With B3LYP-D4/C-PCM, we obtain for the second intermediate in the aqueous cleavage of the Si-O bond of Si(OH)2-O in the ring Si(OH)2O(SiH2O)4 (a cluster model of SiO2) by HF2⁻ (3 further explicit waters, etchant at 1 mol/L, associative path; at this point: adduct) a Si-O distance (bond to the leaving group) of 1.956 Å, a Si-F distance (new bond) of 1.685 Å and an angle between the new bond and the bond to the leaving group of 177 degrees.
With HSE06 on r²SCAN geometries, we obtain for an In atom (neighbours O at 2.14, 2.16, 2.19 and 2.20 Å; H at 1.95 Å; nearest metal Zn at 2.86 Å; 1.84 Å from the defect) with the most spin in its sphere at an O vacancy holding one H (charge 0; as H on metal; the missing O was bonded to 3 In and 1 Zn; nearest metals In at 1.8 Å, Zn at 2.1 Å, In at 2.2 Å, In at 2.4 Å and Ga at 3.3 Å) in amorphous In-Ga-Zn-O (In:Ga:Zn = 2:1:1) (remark: not checked against measurements; a learned potential made the glass; it may ionize in a larger cell; this method's Ga and In couplings were 30 to 70% too small in two measured radicals; the isotropic part lacks core polarization; this form is never the stable one in HSE06) an isotropic ¹¹⁵In hyperfine coupling of 1705 MHz, a principal ¹¹⁵In hyperfine value (smallest in size) of 1624 MHz, a principal ¹¹⁵In hyperfine value (middle in size) of 1629 MHz and a principal ¹¹⁵In hyperfine value (largest in size) of 1861 MHz.
With r²SCAN-D4//ωB97X-D3(BJ), we obtain for the gas-phase dissociation 4-FC6H4NH2 → C6H4F (SMILES Fc1cc[c]cc1) + NH2 (parent molecule: 4-fluoroaniline) (remark: not checked against measurements) a bond dissociation energy at 0 K of 4.16 eV.
With ωB97X-D3(BJ), we obtain for the product complex of the gas-phase ligand exchange Mo(CH2CHCH2)Cp(CO)2 + SiH2Cl2 → MoCpCl(CO)2 + SiH2ClCH2CHCH2 (multiplicity = 1) a Mo-C distance (bond that the reaction breaks) of 2.26 Å, a Mo-C Mayer bond order (bond that the reaction breaks) of 1.27, a Si-Cl distance (bond that the reaction breaks) of 4.69 Å, a Si-Cl Mayer bond order (bond that the reaction breaks) of 0.00, a Mo-Cl distance (bond that the reaction forms) of 2.49 Å and a Mo-Cl Mayer bond order (bond that the reaction forms) of 0.86.
With PBE0-D3(BJ)//ωB97X-D3(BJ), we obtain for the gas-phase dissociative electron attachment e⁻ + AlEt3 → AlEt2 + C2H5⁻ (remark: not checked against measurements) a thermochemical threshold energy at 0 K of 3.47 eV.
With HSE06 ΔSCF on r²SCAN geometries, we obtain for an O atom (neighbours Ga at 1.95 Å (which has 3 O), Ga at 1.97 Å (5 O), Ga at 2.00 Å (4 O), Ga at 2.10 Å (5 O); 2.22 Å from the defect) at an O vacancy (charge 0; the missing O was bonded to 3 Ga; nearest metals Ga at 1.6 Å, Ga at 1.6 Å, Ga at 1.9 Å, Ga at 3.4 Å and Ga at 3.5 Å) in a-Ga₂O₃ (remark: not checked against measurements; a learned potential made the glass) a core-level O 1s binding-energy shift (relative to its element's mean in the defect-free film) of 0.73 eV.
With ωB97M-V//r²SCAN+rVV10, we obtain for an inhibitor layer of chlorotrimethylsilane (bound by SiMe3Cl + H* → SiC3H9* + HCl) on amorphous SiO₂ surface bearing 4.1 OH groups per nm² (slab cell with a surface area of 1.45 nm²) (remark: r2SCAN+rVV10 missed its lab check on layers' densities and losses; one patch of a glass that a learned potential made; the slab has a lower form; this layer may not form) a reaction energy per added molecule (from 0 to 0.7 per nm²) of -0.39 eV, a reaction energy per added molecule (from 0.7 to 1.4 per nm²) of -0.40 eV, a reaction energy per added molecule (from 1.4 to 2.1 per nm²) of -0.20 eV, a reaction energy per added molecule (from 2.1 to 2.8 per nm²) of -0.04 eV and a reaction energy per added molecule (from 2.8 to 3.4 per nm²) of 0.04 eV.
Calculations on CCHCH(O)CCC* → CCCCHO* + CHC* on Ru(101̄1) with r²SCAN+rVV10//rev-vdW-DF2 (remark: the same calculation in rev-vdW-DF2 missed its lab check) yield an activation barrier from the adsorbed reactant of 0.73 eV.
With HSE06 on r²SCAN geometries, we obtain for an O atom (neighbours Ga at 1.85 Å (which has 3 O), Zn at 1.92 Å (5 O), In at 2.14 Å (5 O), Zn at 2.16 Å (4 O); 2.58 Å from the defect) at an O vacancy (charge +1; the missing O was bonded to 1 In, 1 Ga and 2 Zn; nearest metals Ga at 1.8 Å, Zn at 2.1 Å, Zn at 2.1 Å, In at 2.7 Å and In at 3.2 Å) in a-InGaZnO₄ (remark: a learned potential made the glass; this form is never the stable one in HSE06) a net s spin on the atom (in its PAW sphere) of 0.006 electrons and a net p spin on the atom (in its PAW sphere) of 0.042 electrons.
Calculations on gaseous V(NtBu)(NEtMe)3 with PBE0-D3(BJ) yield a dipole moment of 0.40 D, a HOMO energy of -5.72 eV, a calculated HOMO-LUMO gap of 4.85 eV, a zero-point energy of 1203.7 kJ/mol, a standard entropy at 298 K of 706 J/(mol K) and a harmonic wavenumber of the strongest infrared band of 1312 cm-1.
With ωB97M-V/SMD//B3LYP-D4, we obtain for In–N bond cleavage in In(OH)₂(H₂O)-NH₂ (a cluster model of InN) by HCl in aqueous solution (reactants plus 3 explicit H2O, preformed etchant complex conc. 1 M, incoming group attaches to the metal first) (remark: this method missed its lab check; includes the metal's uptake of water; the metal may hold too few waters) an electronic energy of the reactant complex relative to the separated reactants of -122.0 kJ/mol, an electronic energy of the first transition state relative to the separated reactants (In-Cl forms) of -114.4 kJ/mol, an electronic energy of the intermediate relative to the separated reactants (with the bond whole and a new group other than water on the metal) of -141.6 kJ/mol, an electronic energy of the second transition state relative to the separated reactants (In-N breaks) of -88.6 kJ/mol and an electronic energy of the product complex relative to the separated reactants of -119.1 kJ/mol.
With transition-state theory on ωB97M(2)//PBE0-D3(BJ), we obtain for the gas-phase reaction BMe2(vinyl) → BHMe2 + C2H2 (remark: not checked against measurements) a log10 of the high-pressure rate constant in s⁻¹ (200 °C) of -11.6, a log10 of the high-pressure rate constant in s⁻¹ (300 °C) of -7.2 and a log10 of the high-pressure rate constant in s⁻¹ (400 °C) of -4.1.
With r²SCAN on HSE06 geometries, we obtain for germanium on the silicon site next to the hydrogen interstitial in beta-silicon nitride (charge 0, spin 1/2, about Cs symmetry, nucleus: N with 3 Si at 1.75 to 1.77 Å, 2.47 Å from the atom with the most spin) (remark: this charge is never the stable one; in a test radical the isotropic part was over 25% off the all-electron value) an isotropic ¹⁴N hyperfine coupling a of 10.1 MHz and an axial ¹⁴N hyperfine coupling b (A∥ = a + 2b) of 4.62 MHz.
Calculations on wurtzite Zn0.67Mg0.33O with La on 12.5% of the cation sites and compensating vacancies on 6.25% of the cation sites (stress-free, one quasi-random Zn23Mg16La6O48 cell, single domain) with r²SCAN (remark: not checked against measurements) yield a piezoelectric constant e33 of 1.36 C/m², a piezoelectric constant e31 of -0.21 C/m², a piezoelectric constant e15 of -0.33 C/m² and a piezoelectric constant e31,f of a clamped film of -0.87 C/m².
Calculations on gaseous AsBr3 (name: arsenic tribromide) with ωB97M-V//ωB97X-D3(BJ) (remark: not checked against measurements) yield an adiabatic ionization energy of 9.76 eV, a vertical electron affinity of 0.64 eV, an adiabatic electron affinity of 2.01 eV and an anion vertical detachment energy of 4.01 eV.
Calculations on the reaction MoCl5 → MoCl4* + Cl* at a full inhibitor layer of acetylacetone (enol) (bound by Hacac → C5H7O2* + ½ H2; 2.7 per nm²) on bare Co(0001) (1.47 nm² cell, gas at 10 Pa) with transition-state theory on optB88-vdW//r²SCAN+rVV10 (remark: not checked against measurements; a product has no bond to the surface, and might desorb; each molecule is taken to wait as the bound ion; from a constrained structure, not a true saddle; the top may be a constrained point on the way into the layer; with estimated vibrations) yield a log10 of the reverse rate constant in s⁻¹ (400 °C) of 10.5.
With HSE06 + Boltzmann transport with a constant mean free path, we obtain for D019 MoRh₃ (crystal structure from r2SCAN) (remark: the same calculation in r2SCAN missed its lab check) an ordinary weak-field Hall coefficient at 295 K (negative if electron-like) (field along a) of 0.337 ×10⁻¹⁰ m³/C, an ordinary weak-field Hall coefficient at 295 K (negative if electron-like) (field along c) of 2.09 ×10⁻¹⁰ m³/C and an ordinary weak-field Hall coefficient at 295 K (negative if electron-like) (averaged over directions) of 0.923 ×10⁻¹⁰ m³/C.
With rev-vdW-DF2, we obtain for CH₃C(CH₃)N_ads on molybdenum (110) (remark: this method missed its lab check) a formation energy (against CH4(g), NH3(g) and H2(g)) of 0.67 eV.
With rev-vdW-DF2//r²SCAN+rVV10, we obtain for Mo(C6H6)2 adsorbed on a full inhibitor layer of acetic acid (bound by AcOH + OH* → C2H3O2* + H2O; 5.4 per nm²), less one molecule per cell, on amorphous Al₂O₃ surface bearing 7.2 OH groups per nm² (slab cell with a surface area of 1.11 nm²) (remark: not checked against measurements; a structure isn't fully relaxed; one patch of a glass that a learned potential made; the reference layer relaxed to a lower form; the slab has a lower form) a molecular adsorption energy (negative if bound) of -0.62 eV.
With DD-r²SCAN, we obtain for F on C's site next to a vacancy of Si in 4H-SiC (space group P63mc) (on the hexagonal site of Si and the quasi-cubic site of C, net spin 2 μB at charge +1 and 1 μB at charge 0, in a metastable form at charge 0) (remark: from an extrapolated curve; such barriers missed their lab check, and real ones can be far lower) a classical capture barrier from the configuration-coordinate curves (electron capture at charge +1) of 0.82 eV.
With r²SCAN+rVV10, we obtain for a substrate-free ZrO₂ film 8 cation layers thick, cut parallel to the (011) plane of the antipolar Pbca crystal (indices for (a, b, c) = (10.1, 5.3, 5.1) Å, 6 H₂O(ads) per 74 Å² on each side) (remark: not checked against measurements) a surface stress along the cell's 7.32 Å edge (positive if tensile) of 0.96 N/m, a surface stress perpendicular to the cell's 7.32 Å edge (positive if tensile) of 0.49 N/m and a magnitude of the shear surface stress along the cell's 7.32 Å edge of 0.40 N/m.
Calculations on Hf₀.₅Zr₀.₅O₂ in the polar orthorhombic Pca2_1 structure with Gd replacing 12.5% and Ti replacing 6.25% of the cations, charge-balanced by vacancies on 3.12% of the O sites (σ = 0, Hf₁₃Zr₁₃Gd₄Ti₂O₆₂ SQS (one configuration), homogeneous P reversal through Pbcm, O anions traversing the metal planes) with r²SCAN+rVV10 (remark: this method missed its lab check; the polar phase is strongly distorted; real films switch at far lower fields) yield an intrinsic coercive field from the path's steepest slope (forward) of 15.9 MV/cm and an intrinsic coercive field from the path's steepest slope (backward) of 22.1 MV/cm.
With rev-vdW-DF2, we obtain for the reaction RhCl(PF3)2* + H* → Rh(PF3)2* + HCl* on Rh(111) precovered with 12.7 H per nm² (1.57 nm² cell) (remark: this method missed its lab check on clean surfaces' barriers) an activation barrier from the separately adsorbed reactants of 1.24 eV.
Calculations on silicon on the nitrogen site in dititanium nitride (Ti₂N) (space group P4₂/mnm) with optB86b-vdW on r²SCAN geometries (remark: not checked against measurements) yield a solution energy (against bulk Si and N2) of 5.58 eV.